- BaLuTe2Br (No. 123): PET-MAD-S 1.6 (machine-learned potential) elastic constant C44 12.13 GPa, Poisson's ratio (Hill average) 0.288, longitudinal speed of sound in a polycrystal 3.355 km/s, transverse speed of sound in a polycrystal 1.831 km/s, elastic Debye temperature 183.8 K
- InAl4P4As (I-4): MACE-MPA-0 (machine-learned potential) elastic constant C44 56.21 GPa, Poisson's ratio (Hill average) 0.301, Vickers hardness (empirical estimate) 6.234 GPa, longitudinal speed of sound in a polycrystal 6.791 km/s, transverse speed of sound in a polycrystal 3.624 km/s, elastic Debye temperature 428.4 K
- CdNi2Al (No. 123): SevenNet-l3i5 (machine-learned potential) elastic constant C44 41.74 GPa, Poisson's ratio (Hill average) 0.367, longitudinal speed of sound in a polycrystal 4.824 km/s, transverse speed of sound in a polycrystal 2.211 km/s, elastic Debye temperature 310.1 K
- LaNiRuSn2 (No. 129): PET-OMat-S (machine-learned potential) elastic constant C44 25.07 GPa, Poisson's ratio (Hill average) 0.355, longitudinal speed of sound in a polycrystal 4.092 km/s, transverse speed of sound in a polycrystal 1.941 km/s, elastic Debye temperature 234.4 K
- NaLi5S6 (No. 155): SevenNet-0 (machine-learned potential) elastic constant C44 4.89 GPa, Poisson's ratio (Hill average) 0.315
- Pd8Li (I4/mmm): GFN1-xTB (tight binding) elastic constant C44 38.06 GPa, Poisson's ratio (Hill average) 0.406, longitudinal speed of sound in a polycrystal 3.942 km/s, transverse speed of sound in a polycrystal 1.571 km/s, elastic Debye temperature 213.2 K
- ZrPt4Au4 (I4/mmm): EAM (force field) elastic constant C44 33.30 GPa, Poisson's ratio (Hill average) 0.444, longitudinal speed of sound in a polycrystal 3.327 km/s, transverse speed of sound in a polycrystal 1.052 km/s, elastic Debye temperature 138.7 K
- Ta3WFe2 (No. 123): MACE-MPA-0 (machine-learned potential) elastic constant C44 65.73 GPa, Poisson's ratio (Hill average) 0.344, longitudinal speed of sound in a polycrystal 4.800 km/s, transverse speed of sound in a polycrystal 2.344 km/s, elastic Debye temperature 315.2 K
- Sc3Ru4Sb (No. 166): SevenNet-0 (machine-learned potential) elastic constant C44 51.75 GPa, Poisson's ratio (Hill average) 0.359, longitudinal speed of sound in a polycrystal 5.289 km/s, transverse speed of sound in a polycrystal 2.479 km/s, elastic Debye temperature 327.0 K
- CsNaCd2Sb2 (No. 164): PET-MAD-S 1.6 (machine-learned potential) elastic constant C44 13.95 GPa, Poisson's ratio (Hill average) 0.241, longitudinal speed of sound in a polycrystal 2.869 km/s, transverse speed of sound in a polycrystal 1.676 km/s, elastic Debye temperature 173.2 K
- KFeF6 (No. 148): PET-OMat-S (machine-learned potential) elastic constant C44 6.38 GPa, Poisson's ratio (Hill average) 0.336, longitudinal speed of sound in a polycrystal 3.078 km/s, transverse speed of sound in a polycrystal 1.528 km/s, elastic Debye temperature 206.0 K
- ZrTl2Ga (No. 139): PET-OMat-S (machine-learned potential) elastic constant C44 41.57 GPa, Poisson's ratio (Hill average) 0.265, longitudinal speed of sound in a polycrystal 3.410 km/s, transverse speed of sound in a polycrystal 1.929 km/s, elastic Debye temperature 226.5 K
- ordered Al0.8Ga0.2P (No. 82): GFN1-xTB (tight binding) elastic constant C44 46.08 GPa, Poisson's ratio (Hill average) 0.262, Vickers hardness (empirical estimate) 5.467 GPa, longitudinal speed of sound in a polycrystal 6.630 km/s, transverse speed of sound in a polycrystal 3.764 km/s, elastic Debye temperature 447.3 K
- HfAuAg (No. 107): GGA-PBEsol elastic constant C44 68.99 GPa
- Nb4CrOsB4 (No. 83): PET-OMat-S (machine-learned potential) elastic constant C44 193.4 GPa, Poisson's ratio (Hill average) 0.256, longitudinal speed of sound in a polycrystal 7.102 km/s, transverse speed of sound in a polycrystal 4.067 km/s, elastic Debye temperature 590.3 K
- K5AuAs2 (R-3m): MACE-MPA-0 (machine-learned potential) elastic constant C44 3.73 GPa, Poisson's ratio (Hill average) 0.327, longitudinal speed of sound in a polycrystal 2.788 km/s, transverse speed of sound in a polycrystal 1.413 km/s, elastic Debye temperature 148.1 K